Computed values

Q: What does r2SCAN+rVV10 give for the band of the symmetric C-H stretch of CH3 bonded to Si (3 modes per cell) at the reacting site before the step O-SiMe3* + SiH2Cl2 → O-SiH2Cl* + SiMe3Cl (earlier: SiMe3(NMe2) binds at O-H and loses NMe2 as HNMe2) on α-cristobalite SiO2(101) with 4.9 single silanols per nm² (1.6 nm² cell) (remark: not checked against measurements)?
A: The IR intensity per cell with the field normal to the surface is 2.2 km/mol.